When a (100) slab of FrAuI2Cl [I4/mmm] (4.1 Å thick layer) is calculated with HISS, the EA is 4.70 eV.

When CaHfN2 [R-3m] is calculated with HSE06, the cell length a is 3.279 Å and the cell parameter along the c axis is 16.75 Å.

When V_O⁰ (4-fold site) in lanthanum ytterbium oxide perovskite (40-atom cell, chemical potentials of the pure elements) is calculated with MACE-MPA-0 (machine-learned potential), the energy of formation is 0.33 eV.

We ran PBEsol on a (10-10) slab of PdNiSn [P-62m] (12.2 Å thick layer) and found that its workfunction is 4.73 eV.

We ran LDA on a (100) slab of WTiO4 [P21212] (9.3 Å thick layer) (remark: doubtful: it includes the strain energy of another functional's geometry) and found that its E_surf is 1.62 J m⁻².

We ran WC on the (100) surface of Zr6PdIn [I4/mmm] (11.0 Å film) and found that its near-Fermi-level density of states (DOS, window half-width ≈ 0.2 eV) is 1.227 states/eV per atom.

We ran PBEsol+DMFT on a (100) slab of Pt2Ni [I4/mmm] (5.4 Å thick layer) and found that its calculated VBM–CBM gap is 0.00 eV.

We ran OFR2 on Sc_Y in YAu4Zn3 [R-3m] (1 out of 4) and found that its near-Fermi-level density of states (DOS, window half-width ≈ 0.4 eV) is 0.368 states/eV per atom.

When KNaSr2Cl6 [R3] is calculated with r2SCAN, the cell length a is 7.424 Å and the cell parameter along the c axis is 19.59 Å.

When a (110) slab of BaCaZn (~11 Å thick, outermost Ba replaced by La) is calculated with PBEsol, the near-Fermi-level density of states (DOS, window half-width ≈ 0.2 eV) is 1.203 states/eV per atom.

We ran PET-OMAD-S (machine-learned potential) on Sr_i⁰ in Sr8ZnBi5 [I-4] (28-atom cell, chemical potentials of the pure elements) (remark: doubtful: a label or description may not fit the structure that was computed) and found that its energy of formation is 1.07 eV.

We ran PBEsol on BiInF6 [R-3] and found that its calculated smallest direct gap is 4.502 eV.

When V_Si⁰ in Y8Si3Te3Se [R-3m] (30-atom cell, chemical potentials of the pure elements) is calculated with r2SCAN, the energy of formation is 2.68 eV.

We ran PBEsol on Ti_Al⁰ (next to 8 Al and 4 Mo) in Ti2MoAl5 [P4/mmm] (32-atom simulation cell) and found that its near-Fermi-level density of states (DOS, window half-width ≈ 0.4 eV) is 0.711 states/eV per atom.

We ran r²SCAN+D3(BJ)+SOC on As_In⁰ (site 6 of 6) in In6NAs5 [P3m1] (36-atom cell, chemical potentials of the pure elements) (remark: doubtful: it includes the strain energy of another functional's geometry) and found that its energy of formation is 1.86 eV.

We ran PBEsol on SmVO4 [I41/a] and found that its ΔH_f is -2.86 eV/atom.